When Zn2HgSe2Te (space group Cm) (+2.25% shear strain between [100] and [010]) is calculated with r2SCAN, the theoretical bandgap energy is 0.00 eV. We ran evGW0@r2SCAN on yttrium scandium gallium nitride (YSc6GaN8) (space group Cmmm) and found that its theoretical direct band gap is 1.270 eV. When Ca3ZnN2O (space group P4/mmm) is calculated with PBEsol, the heat of formation is -1.45 eV atom⁻¹. We ran HSE06+D3(BJ) on As2Br2O6Ti (space group P-3) and found that its G_VRH is 32.75 GPa, its isotropic Young's modulus in the Voigt–Reuss–Hill (VRH) scheme is 82.35 GPa, its elastic stiffness c11 is 127.5 GPa, its elastic stiffness c12 is 31.11 GPa, its elastic stiffness c13 is 43.84 GPa and its elastic stiffness c33 is 54.91 GPa. When the Nb-Ru compound NbRu3 (space group P63/mmc) (in the WRu3 lattice) is calculated with r2SCAN, the density of states within about 0.2 eV of the Fermi energy is 1.275 states/eV per atom. When the Zr-Mn-Cu compound ZrMn4Cu (space group F-43m) is calculated with AM05 (remark: doubtful: it includes the strain energy of another functional's geometry), the heat of formation is 0.01 eV atom⁻¹. When strontium gallium oxide (SrGa4O7) (space group C2/c) (+0.75% [010] uniaxial strain) is calculated with PBEsol, the static dielectric constant is 11.4. We ran HSE06 on gold boride (Au2B) (space group P63/mmc) and found that its theoretical bandgap energy is 0.00 eV. When calcium platinum tungsten oxide (CaPtWO6) (space group P312) is calculated with LDA, the elastic stiffness c13 is 86.97 GPa, the elastic stiffness c33 is 112.3 GPa, the elastic stiffness c44 is 50.09 GPa, the Poisson's ratio (Voigt–Reuss–Hill average) is 0.329, the longitudinal sound speed in the polycrystalline material is 4.827 km s⁻¹ and the S-wave velocity of the polycrystalline material is 2.437 km s⁻¹. When scandium indium yttrium nitride (Sc2InYN4) (space group R-3m) is calculated with LDA, the heat of formation is -1.65 eV atom⁻¹. We ran r2SCAN on potassium wolframate (space group I-42m) and found that its heat of formation is -2.30 eV atom⁻¹. In the lab, K2WO4 (monoclinic, C2/m) shows a formation enthalpy of -1581.6 kJ/mol (298 K). We ran PBEsol on Cu2S2Se2SiZn (space group Fmm2) (-3% equibiaxial strain in (001), other strain components zero) and found that its lowest zone-center optical phonon frequency (negative if imaginary) is 61.05 cm^-1.